Computed values

| Formula | Space group | Theory | Result |
|---|---|---|---|
| C3H9AlCl2OSi | P21/c | r2SCAN+rVV10 | elastic constant C11 12.1 GPa; elastic constant C12 4.6 GPa; elastic constant C13 4.7 GPa; elastic constant C22 15.3 GPa; elastic constant C23 6.2 GPa; elastic constant C33 10.5 GPa |
| PdRh3B2 | Pm, monoclinic | r2SCAN | Drude plasma frequency 3.98 eV; root mean square (RMS) electron velocity on the Fermi surface 3.14 ×10⁵ m/s; ρ0λ product 11.6 ×10⁻¹⁶ Ω m²; minimum unscreened plasma frequency 3.47 eV; ωp,max 4.78 eV; ρλ along the most favorable axis 9.20 ×10⁻¹⁶ Ω m² |
| C18H20N6O10 | C2, monoclinic | r2SCAN+rVV10 | b-axis electron effective mass 2.4 m₀; effective mass of electrons at an angle of 6° to the crystallographic a axis 5.1 m₀ |
| Ba6RhSe2Br3 | C2/m | r2SCAN+rVV10 | Ba–Rh nearest-neighbor distance 2.99 angstrom; Ba–Se nearest-neighbor distance 3.25 angstrom; Ba–Br nearest-neighbor distance 3.37 angstrom |
| MnCuCl5 | C2/c, monoclinic | HSE06 | magnitude of the largest Mn magnetic moment within atomic spheres 3.77 Bohr magnetons; magnitude of the largest Cu magnetic moment within atomic spheres 0.65 Bohr magnetons; magnitude of the largest Cl magnetic moment within atomic spheres 0.12 Bohr magnetons |
| Na3Y2PuTe6 | C2/m | r2SCAN+rVV10 shifted to the HSE06 gap | calculated absorption onset energy minus bandgap 0.38 eV; photon energy at which the direct absorption coefficient reaches 10 μm⁻¹ 3.07 eV; direct optical absorption coefficient α at λ = 589 nm 0.50 per μm; ideal solar cell efficiency for a 0.5 μm thick absorber with direct absorption only 14.9 % |
| CrGdTeO6 | P-31c, trigonal | r2SCAN+U | mh* (ab plane) 5.5 m₀; effective mass of holes in the c direction 13 m₀ |
| GaTi4Sb | P4/mcc, tetragonal | r2SCAN | Ti 3d orbital occupancy per atom 2.9; barycentre of the filled part of the Ti 3d band referenced to the Fermi energy -1.13 eV; Ga 4s orbital occupancy per atom 1.2; barycentre of the filled part of the Ga 4s band referenced to the Fermi energy -6.66 eV; Ga 4p orbital occupancy per atom 2.7; barycentre of the filled part of the Ga 4p band referenced to the Fermi energy -2.43 eV |
| Pd5SrSi2 | Immm, orthorhombic | r2SCAN | Drude plasma frequency 4.15 eV; root mean square (RMS) electron velocity on the Fermi surface 5.51 ×10⁵ m/s; ρ0λ product 16.8 ×10⁻¹⁶ Ω m²; minimum unscreened plasma frequency 3.16 eV; ωp,max 5.53 eV; ρλ along the most favorable axis 10.2 ×10⁻¹⁶ Ω m² |
| La5Pd2In19 | P4/mmm | r2SCAN | Pd–In nearest-neighbor distance 2.81 angstrom; distance between nearest indium atoms 2.99 angstrom; La–In nearest-neighbor distance 3.32 angstrom |
| Li6MnV3P6O24 | P1, triclinic | r2SCAN+U | atomic volume 11.4 Å³ per atom |
| Tl3AsSe4 | Pnma, orthorhombic | r2SCAN+rVV10 | As–Se nearest-neighbor distance 2.33 angstrom; Tl–Se nearest-neighbor distance 3.14 angstrom |
| PtK6As2 | R-3m, rhombohedral | r2SCAN+rVV10 | interband absorption edge 0.35 eV; solar absorptance of an opaque sample 72 %; daylight transmission at 10 nm thickness 51 %; spectral extent of optical hyperbolicity 0.25 eV; average imaginary part of the interband relative permittivity (800–2500 nm) 3.4 |
| Pd3Se2 | Cmcm, orthorhombic | r2SCAN | σ_abs/V for a small spherical nanoparticle in water at λ = 400–700 nm 25 μm²/μm³; σ_abs/V for a small spherical nanoparticle in water at λ = 700–1350 nm 4.1 μm²/μm³ |
| PuCs4S4 | I-42m, tetragonal | r2SCAN+rVV10 shifted to the HSE06 gap | calculated absorption onset energy minus bandgap 0.02 eV; photon energy at which the direct absorption coefficient reaches 10 μm⁻¹ 2.42 eV; direct optical absorption coefficient α at λ = 589 nm 0.00 per μm; ideal solar cell efficiency for a 0.5 μm thick absorber with direct absorption only 13.9 % |
| CsAlSnF6 | Cm | r2SCAN | electron effective mass for density of states calculations 0.97 m₀; conduction band effective density of states Nc at 300 K 2.4e+19 cm^-3; energy distance from the lowest conduction band to the next 1.73 eV; mh 2.4 m₀; mdh* 6.7 m₀; effective density of states in the valence band at 300 K 4.4e+20 cm^-3 |
| Ti3Ni2In3 | P-62m | r2SCAN | interband imaginary permittivity ε″ at 0.5 eV 36; interband imaginary permittivity ε″ at 0.75 eV 37; interband imaginary permittivity ε″ at 1 eV 41; interband imaginary permittivity ε″ at 1.25 eV 41; interband imaginary permittivity ε″ at 1.5 eV 33; interband imaginary permittivity ε″ at 2 eV 20 |
| ScTiW2C3 | Cm | r2SCAN | orbital-resolved DOS at EF for Sc 3d (eV⁻¹ per Sc atom) 0.28; orbital-resolved DOS at EF for Ti 3d (eV⁻¹ per Ti atom) 0.42; orbital-resolved DOS at EF for W 5d (eV⁻¹ per W atom) 0.71; orbital-resolved DOS at EF for C 2p (eV⁻¹ per C atom) 0.13 |
| YZr2Ga4 | I4/mmm | r2SCAN | Y 4d orbital occupancy per atom 2.0; barycentre of the filled part of the Y 4d band referenced to the Fermi energy -1.73 eV; Zr 4d orbital occupancy per atom 3.1; barycentre of the filled part of the Zr 4d band referenced to the Fermi energy -1.73 eV; Ga 4s orbital occupancy per atom 1.1; barycentre of the filled part of the Ga 4s band referenced to the Fermi energy -6.53 eV |
| Au5SrSb2 | Immm, orthorhombic | r2SCAN | calculated band-gap energy (incl. SOC) 0.00 eV |
| GdKP2O7 | C2, monoclinic | r2SCAN | electron effective mass for density of states calculations 37 m₀; conduction band effective density of states Nc at 300 K 5.6e+21 cm^-3; splitting between the lowest CB and the next like-spin CB 0.04 eV; ΔE from CBM to opposite-spin CBM 1.24 eV; mh 8.3 m₀; mdh* 7.1 m₀ |
| GaZn3Mg4Sr2 | P-4m2, tetragonal | r2SCAN | Drude plasma frequency 4.86 eV; root mean square (RMS) electron velocity on the Fermi surface 5.99 ×10⁵ m/s; ρ0λ product 13.7 ×10⁻¹⁶ Ω m²; minimum unscreened plasma frequency 3.30 eV; ωp,max 5.48 eV; ρλ along the most favorable axis 11.0 ×10⁻¹⁶ Ω m² |
| PuTl2KCl6 | P21/c, monoclinic | r2SCAN+U | mean Bader charge on potassium atoms 0.87 e; mean Bader charge on thallium atoms 0.77 e; mean Bader charge on plutonium atoms 2.06 e; mean Bader charge on chlorine atoms -0.75 e |
| HfTlLiCl6 | P-31c, trigonal | r2SCAN+rVV10 shifted to the HSE06 gap | RI (long-wavelength limit) 1.84; high-frequency dielectric constant ε∞ 3.39; refractive index at a wavelength of 589 nm 1.89; optical anisotropy Δn in the long-wavelength limit 0.027; optical anisotropy Δn (589 nm) 0.033; Abbe's number 25 |